First-principles data

Q: What does DFT (r2SCAN) give for Ga5TiO4 [P-3m1] (remark: the magnetic order is undecided)?
A: The largest atomic moment is 0.47 μB, the magnetisation is 0.00 T, the size of the spin polarisation at Fermi level is 0.00 % and the lead of parallel spins over the best other order is 0.0 meV per magnetic atom.